We ran SOGGA on LiAg3Cl4 [I-42m, tetragonal] and found that its hole mass (harmonic mean over directions) is 1.153 m_e and its median energy of the optical transitions is 8.194 eV.

We ran PET-MAD-S 1.6 (machine-learned potential) on MgGePAs [I212121, orthorhombic] and found that its bulk modulus is 61 GPa.

When Pt substituting for Rh in RhBiSe [P213] (1 in 8) is calculated with LDA (remark: doubtful: it includes the strain energy of another functional's geometry), the substitution energy is 0.23 eV.

When the neutral Pt vacancy (V_{Pt}) (14-fold site) in Sc4Pt3Ag [R-3m, rhombohedral] (32-atom cell) is calculated with optPBE-vdW, the density of states within about 0.4 eV of the Fermi level is 0.760 states/eV per atom.

We ran HSE06 on the (100) facet of Hf2WSi2 [P4/mbm, tetragonal] (16.5 Å film) and found that its calculated band gap is 0.00 eV.

We ran r2SCAN on the neutral La vacancy (V_{La}) (12-fold site) in La2Al2Ge [Cmcm, orthorhombic] (30-atom cell, from the pure elements) and found that its defect formation energy is 3.86 eV.

When a (11-20) film of Ag5Al (about 9 Å thick ({110} on the underlying cubic axes), with Pd for the outermost Ag) is calculated with PBEsol, the density of states within about 0.2 eV of the Fermi level is 0.379 states/eV per atom.

When Ca3Cu6As3Sb2P [P31m, trigonal] is calculated with PBEsol (remark: doubtful: the cell and its end members may not have kept one structure), the energy of mixing from CaCu2AsSb and CaCu2AsP in the P3m1 structure is 4.48 meV/atom.

When dibismuth tritelluride [R3m, rhombohedral] is calculated with r2SCAN+D3(BJ), the hole mass (harmonic mean over directions) is 0.212 m_e. Experiment gives Bi2Te3 (R-3m) a hole mass of 0.21 m_e (300 K).

We ran r2SCAN+SOC on a sheet of H4NI [P4/nmm] (1 layer) and found that its calculated smallest direct gap is 4.942 eV.

We ran r2SCAN+SOC on La2Pd6P [R-3m, rhombohedral] and found that its density of states within about 0.2 eV of the Fermi level is 0.519 states/eV per atom.

When Pt substituting for Al in double perovskite Sr2AlTaO6 [Fm-3m] (1 in 4) is calculated with r2SCAN, the calculated widest gap near the Fermi level is 2.015 eV and the calculated gap between filled and empty levels is 0.000 eV.

We ran r2SCAN+rVV10 on the (100) facet of BaIrNiSi2 [I-4m2, tetragonal] (6.0 Å film) and found that its surface energy is 1.41 J/m².

When the (0001) facet of Au3Cu3Ga [P63/m, hexagonal] (6.7 Å film) is calculated with vdW-DF3-opt1, the density of states within about 0.2 eV of the Fermi level is 0.421 states/eV per atom.

When the (10-10) facet of potassium chromium disulfide [P-3m1, trigonal] (12.4 Å film) is calculated with r2SCAN, the largest spin moment on one atom is 3.098 μB.

We ran PBEsol on a neutral interstitial H atom (H_{i}) in Nb14MoIn [P4/mmm, tetragonal] (32-atom cell, from the pure elements) and found that its defect formation energy is -0.51 eV.

When the (001) facet of wolframite-type ferrous tungstate (7.4 Å film) is calculated with BEEF-vdW, the ionization potential is 5.95 eV.

We ran PBEsol on a neutral Ga-on-Sc antisite (site 1 of 2) in Sc3Ga3Al2N8 [P-4] (32-atom cell, from the pure elements) and found that its defect formation energy is 2.10 eV.

When the (100) facet of Ga2AlAs3 [C2, monoclinic] (12.0 Å film) is calculated with PBEsol+D3, the calculated smallest direct gap is 0.998 eV.

When Sb substituting for P (Sb_{P}) in beta′-lithium nickel phosphate (1 in 6) is calculated with LDA+U, the net spin moment of the cell is 12 μB and the largest spin moment on one atom is 1.733 μB.

We ran r2SCAN+rVV10+SOC on Zn substituting for Ag (Zn_{Ag}) in AgCd2InSe4 [I-42m, tetragonal] (1 in 4) and found that its substitution energy is -0.09 eV.

When BaTiV2O8 [P-3m1, trigonal] is calculated with HSE06, the energy of formation is -2.87 eV per atom.

We ran r2SCAN on Ni substituting for Ag (Ni_{Ag}) in BaSrPdAg [F-43m, cubic] (1 in 8) and found that its density of states within about 0.4 eV of the Fermi level is 0.485 states/eV per atom.

When the (100) facet of Zn2SnSiAs4 [I-42m, tetragonal] (5.7 Å film) is calculated with r2SCAN, the ionization potential is 5.43 eV.